Task: estimate the GGA-PBE result for Ta2O5 [Cmmm] (+1% uniaxial strain along [010]) (remark: without LO-TO splitting).
Answer: ω$_{max}$(Γ) 817 1/cm

Task: estimate the LDA result for Sr$_2$TiPbO$_6$ [P4/mmm].
Answer: effective mass of electrons 0.21 mₑ

Task: estimate the r²SCAN result for a sheet of TiSe2.
Answer: unit-cell parameter a 3.559 Å, average distance from each atom to its closest neighbor 2.556 Å and vertical height h between the lowest and highest atoms 3.042 Å

Q: What does GGA-PBEsol give for InB$_4$As$_5$ [R3m]?
A: The volume per atom is 16.3 Å³/atom.

Q: What does GGA-PBEsol give for ordered LiGa$_{0.5}$Al$_{0.5}$O$_2$ [Pc] (+2% equibiaxial strain in (001))?
A: The volume per atom is 10.7 Å³/atom.

Task: estimate the GGA-PBE result for vacancy-ordered double perovskite Cs$_2$PbCl$_6$ ([111] axis strained uniaxially by +1.5%).
Answer: elastic strain energy 0.181 meV atom⁻¹ and stress along the uniaxial loading direction (positive for tension) 0.176 GPa

Q: What does GGA-PBEsol give for CeLaH$_4$ [R$\bar{3}$m]?
A: The electronic DOS in a window of about ±0.2 eV centered on the Fermi energy is 1.308 states/eV per atom, the spin polarisation of the electronic states near the Fermi level is 70.20 % and the largest single-site spin moment (m$_{max}$) is 0.723 Bohr magnetons.

Task: estimate the GGA-PBE result for FePt$_3$Si$_4$ [R3] (remark: doubtful: it includes the strain energy of another functional's geometry).
Answer: E$_f$ -0.36 eV per atom

Task: estimate the HSE result for InGaSc2N4 [P3m1].
Answer: calculated VBM–CBM gap 2.33 eV

Task: estimate the GGA-PBE result for a two-dimensional (2D) nanosheet of ordered W$_{0.5}$Mo$_{0.5}$O$_3$ (in-plane strain: -2%, biaxial) (remark: doubtful).
Answer: ionisation energy 8.54 eV

Q: What does GGA-PBE give for h-ScN?
A: The E$_f$ is -1.84 eV per atom.
In the lab, ScN (Fm-3m) shows a formation enthalpy of -284.5 kJ/mol (single crystal, 298 K).

Q: What does GGA-PBE give for Mg4TbNi [P-62m]?
A: The unit-cell parameter a is 10.11 Å and the lattice constant c is 4.335 Å.